Simulation summary

* Zr5C2N3 (R-3m), +2.4% biaxial strain in the (0001) plane, other dimensions held: LDA D(E) averaged from about 0.2 eV below to about 0.2 eV above EF 0.256 states/eV per atom
* Sn4C3Ge (P3m1), -1.5% uniaxial strain along [0001]: r2SCAN+rVV10 D(E) averaged from about 0.2 eV below to about 0.2 eV above EF 0.159 states/eV per atom
* TiPS3 (R-3), +2% biaxial strain in the (0001) plane, other dimensions held: PBE+D3(BJ) D(E) averaged from about 0.2 eV below to about 0.2 eV above EF 0.464 states/eV per atom, degree of spin polarisation around EF 3.71 %, max. atomic spin moment ms 0.499 μB, strain energy 6.769 meV atom⁻¹, half-trace of the in-plane stress tensor (compression negative) 3.052 GPa
* B1 SiC: PBE+D3(BJ) D(E) averaged from about 0.2 eV below to about 0.2 eV above EF 0.159 states/eV per atom, Fermi-surface average of vF 4.986 10⁵ m/s
* V2O5 (I4/mmm), on the lattice of Ta2O5: GGA-PBE D(E) averaged from about 0.2 eV below to about 0.2 eV above EF 0.411 states/eV per atom
* Cd2SnSiO6 (Fm-3m): GGA-PBEsol D(E) averaged from about 0.2 eV below to about 0.2 eV above EF 0.015 states/eV per atom
* Mn2CuCoGe2 (P-6m2): GGA-PBE D(E) averaged from about 0.2 eV below to about 0.2 eV above EF 0.719 states/eV per atom, degree of spin polarisation around EF -15.81 %, max. atomic spin moment ms 2.879 μB
* Ni3PSn2Cl (R3m), -2% uniaxial strain along [11-20]: vdW-DF-C09 D(E) averaged from about 0.2 eV below to about 0.2 eV above EF 0.506 states/eV per atom
* TiBiSc2O6 (R32), at 4 GPa: GGA-PBE (remark: doubtful) D(E) averaged from about 0.2 eV below to about 0.2 eV above EF 0.280 states/eV per atom, degree of spin polarisation around EF 31.01 %
* ZrS2 (P6_3/mmc): TPSS (remark: doubtful) D(E) averaged from about 0.2 eV below to about 0.2 eV above EF 0.164 states/eV per atom
* Ni: LDA D(E) averaged from about 0.2 eV below to about 0.2 eV above EF 1.618 states/eV per atom, Fermi-surface average of vF 2.917 10⁵ m/s, degree of spin polarisation around EF -78.26 %, max. atomic spin moment ms 0.619 μB, shear modulus (VRH average) 115.0 GPa, VRH Young's modulus 300.5 GPa; vs measured: ordered moment = 0.6 μB (fcc, for Ni, 0 K, neutron diffraction), shear modulus = 79 GPa (soft-annealed), Young's modulus = 207 GPa (bulk)
* Fe5Pt2 (C2/m), on the lattice of Fe5Ni2: GGA-PBEsol (remark: doubtful) D(E) averaged from about 0.2 eV below to about 0.2 eV above EF 1.334 states/eV per atom, degree of spin polarisation around EF -3.54 %, max. atomic spin moment ms 2.065 μB
* YTaPt2 (Amm2): LDA D(E) averaged from about 0.2 eV below to about 0.2 eV above EF 0.596 states/eV per atom, Fermi-surface average of vF 3.493 10⁵ m/s
* Sn2CGe (Pmn2_1): LDA D(E) averaged from about 0.2 eV below to about 0.2 eV above EF 0.067 states/eV per atom
* Ru2Ni2CuAl5 (P2/m), -2.4% uniaxial strain along [001]: GGA-PBEsol D(E) averaged from about 0.2 eV below to about 0.2 eV above EF 0.364 states/eV per atom, strain energy 4.681 meV atom⁻¹
* CrNiAs (P-62m): GGA-PBEsol (remark: doubtful) D(E) averaged from about 0.2 eV below to about 0.2 eV above EF 0.554 states/eV per atom, degree of spin polarisation around EF 49.31 %
* HfNb5 (P2/m): GGA-PBE D(E) averaged from about 0.2 eV below to about 0.2 eV above EF 1.433 states/eV per atom
* Ag2BiAsO6 (R3), on the lattice of Ag2BiSbO6: PBE+D3 (remark: doubtful) D(E) averaged from about 0.2 eV below to about 0.2 eV above EF 0.225 states/eV per atom
* SbB3N4 (Pmm2): GFN1-xTB (tight binding) D(E) averaged from about 0.2 eV below to about 0.2 eV above EF 0.317 states/eV per atom
* Fe4N (Pm-3m): r²SCAN D(E) averaged from about 0.2 eV below to about 0.2 eV above EF 0.576 states/eV per atom, degree of spin polarisation around EF -64.37 %, max. atomic spin moment ms 3.020 μB; vs measured: ordered moment = 2 μB (for Fe, face-centre site next to N, approximate)
* TiNb3Li4 (Im-3m), -3% biaxial strain in the (111) plane: GGA-PBE D(E) averaged from about 0.2 eV below to about 0.2 eV above EF 0.511 states/eV per atom, strain energy 14.70 meV atom⁻¹, half-trace of the in-plane stress tensor (compression negative) -5.051 GPa
* Ti2Ru4RhAl3 (P4mm): GGA-PBE (remark: doubtful: the k-mesh, or the interpolation on it, may be too coarse) D(E) averaged from about 0.2 eV below to about 0.2 eV above EF 0.473 states/eV per atom
* NiAu4 (Im-3m), on the lattice of NiHg4: GGA-PBEsol (remark: doubtful) D(E) averaged from about 0.2 eV below to about 0.2 eV above EF 0.876 states/eV per atom
* TaNb2N3 (Cm), -1.6% biaxial strain in the (001) plane: GGA-PBEsol D(E) averaged from about 0.2 eV below to about 0.2 eV above EF 0.089 states/eV per atom, strain energy 13.22 meV atom⁻¹, half-trace of the in-plane stress tensor (compression negative) -12.53 GPa